{"formula": "InBi", "sg": "P4/nmm", "case": "(100) surface, 12.2 Å film", "xc": "r2SCAN+D3(BJ)", "work function [eV]": 4.11}
{"formula": "Mo3Nb", "sg": "Immm", "xc": "MACE-MPA-0 (machine-learned potential)", "volume [Å³ per atom]": 16.3}
{"formula": "Sc5IrNi4", "sg": "P4/mmm", "case": "(101) surface, 9.2 Å film", "xc": "HSE06", "work function [eV]": 3.60}
{"formula": "Ga6P5As", "sg": "P31m", "xc": "PBEsol", "energy of formation [eV per atom]": -0.38}
{"formula": "MgBaPF", "sg": "P4/nmm", "xc": "r2SCAN", "calculated band gap [eV]": 2.14}
{"formula": "AlB2", "sg": "P6/mmm", "xc": "LDA (VWN)", "density of states within about 0.2 eV of the Fermi level [states/eV per atom]": 0.125}
{"formula": "GaPd2Pt2Fe4Si2Ge", "sg": "I4mm", "xc": "r2SCAN", "density of states within about 0.4 eV of the Fermi level [states/eV per atom]": 0.535, "spin polarisation near the Fermi level [%]": -59.26, "largest spin moment on one atom [μB]": 2.424, "energy of mixing from Fe2PtPdSiGe and Fe2PtPdGaSi in the P4mm structure [meV/atom]": -0.408}
{"formula": "Zr2GaN", "sg": "R3m", "xc": "LDA", "remark": "doubtful: it includes the strain energy of another functional's geometry", "energy of formation [eV per atom]": -1.41}
{"formula": "NbCa2N3", "sg": "C2/c", "case": "(110) facet, 10.8 Å thick", "xc": "PET-OMat-S (machine-learned potential)", "surface energy [J/m²]": 1.12}
{"formula": "NaCl-type GaTe", "case": "tin atom occupying a gallium lattice site (SnGa), 1/27 substitution", "xc": "PBEsol", "substitution energy [eV]": 0.20}
{"formula": "AlGaCu2O4", "sg": "Pmma", "case": "neutral copper-on-gallium antisite defect (CuGa), 32-site supercell", "xc": "BEEF-vdW", "net spin moment of the cell [μB]": 1.999, "largest spin moment on one atom [μB]": 0.775}
{"formula": "CoCaLiH6", "sg": "F-43m", "xc": "r2SCAN", "energy of formation [eV per atom]": -0.49}
{"formula": "MnCa2I6", "sg": "P-31m", "case": "two-dimensional (2D) nanosheet, 1 ML", "xc": "BLYP+SOC", "net moment [μB per atom]": 0.56}
{"formula": "Zr2Ti3Ni2", "sg": "C2/m", "case": "(110) surface, 14.3 Å film", "xc": "r2SCAN+rVV10", "calculated band gap [eV]": 0.00}
{"formula": "RbMo3S3", "sg": "P63/m", "case": "Cs substituting for Rb, 1 in 4", "xc": "PBEsol", "substitution energy [eV]": -0.13}
{"formula": "SnAg2BeSe4", "sg": "I-42m", "case": "lead atom occupying a tin lattice site (PbSn), 1/4 substitution", "xc": "r2SCAN", "calculated gap between filled and empty levels [eV]": 0.000}
{"formula": "Zn2Ni4Y2La", "sg": "C2/m", "xc": "SevenNet-0 (machine-learned potential)", "shear modulus (Hill average) [GPa]": 20.46, "Young's modulus (Hill average) [GPa]": 56.82, "Poisson's ratio (Hill average)": 0.389, "longitudinal speed of sound in a polycrystal [km/s]": 4.054, "transverse speed of sound in a polycrystal [km/s]": 1.730, "elastic Debye temperature [K]": 220.5}
{"formula": "Al2Ga4N5P", "sg": "R3", "case": "neutral vacant nitrogen site (VN) (site 1 of 3), 24-site supercell", "xc": "GW (G0W0 from r2SCAN)", "remark": "doubtful", "calculated widest gap near the Fermi level [eV]": 1.161}
{"formula": "Ti2TaW2Mo4", "sg": "C2/m", "case": "(001) surface, 13.4 Å film", "xc": "r2SCAN", "surface energy [J/m²]": 2.69}
{"formula": "m-HfO2", "case": "cadmium atom occupying a hafnium lattice site (CdHf), Cd doping level: 25%", "xc": "mBJ", "net spin moment of the cell [μB]": 2, "largest spin moment on one atom [μB]": 0.698}
{"formula": "MoCu2O5", "sg": "C2/m", "case": "neutral vacant oxygen site (VO) (1-fold site), 32-site supercell", "xc": "r2SCAN+rVV10", "net spin moment of the cell [μB]": 6, "largest spin moment on one atom [μB]": 0.625}
{"formula": "Zr3S4Se2", "sg": "P-3m1", "case": "vanadium atom occupying a zirconium lattice site (next to 6 S), V doping level: 8.33%", "xc": "HSE06+D3(BJ)", "calculated widest gap near the Fermi level [eV]": 1.021, "calculated gap between filled and empty levels [eV]": 0.000, "net spin moment of the cell [μB]": 1.001, "largest spin moment on one atom [μB]": 1.519}
{"formula": "GeSi15", "sg": "Pmm2", "case": "neutral Si vacancy (site 4 of 11), 32-atom cell, Si-rich", "xc": "HSE06", "remark": "doubtful: it includes the strain energy of another functional's geometry", "defect formation energy [eV]": 3.96}
{"formula": "PbSe2", "sg": "I4/mcm", "xc": "HSE06", "calculated widest gap near the Fermi level [eV]": 0.266, "calculated gap between filled and empty levels [eV]": 0.266}
{"formula": "Al2BaGe2", "sg": "I4/mmm", "case": "(101) facet, 4.0 Å thick", "xc": "EV93", "work function [eV]": 3.79}
{"formula": "In7Zn", "sg": "Fm-3m", "case": "magnesium atom occupying a zinc lattice site (MgZn), 1/4 substitution", "xc": "r2SCAN", "substitution energy [eV]": -0.72}
{"formula": "YLa5P2As4", "sg": "C2/m", "xc": "PBEsol", "energy of formation [eV per atom]": -1.54}
{"formula": "NbVNi6", "sg": "P-6m2", "xc": "HSEsol", "volume [Å³ per atom]": 11.1}
{"formula": "AuAg3La4Si4", "sg": "Imm2", "xc": "r2SCAN", "remark": "doubtful: the cell and its end members may not have kept one structure", "energy of mixing from LaAuSi and LaAgSi in the P63/mmc structure [meV/atom]": 2.695}
{"formula": "Co5Rh2Ir", "sg": "I4/mmm", "xc": "MACE-MPA-0 (machine-learned potential)", "elastic constant C44 [GPa]": 153.4, "highest zone-centre vibration of the computed cell [cm⁻¹]": 228.1, "Poisson's ratio (Hill average)": 0.273, "longitudinal speed of sound in a polycrystal [km/s]": 5.816, "transverse speed of sound in a polycrystal [km/s]": 3.249, "elastic Debye temperature [K]": 464.1}
{"formula": "CaTiIr2Ge", "sg": "I-4m2", "xc": "r2SCAN+D3(BJ)+SOC", "energy of formation [eV per atom]": -0.74}
{"formula": "Al3Cu6Eu2Ba", "sg": "C2/m", "xc": "HSE06", "volume [Å³ per atom]": 22.0}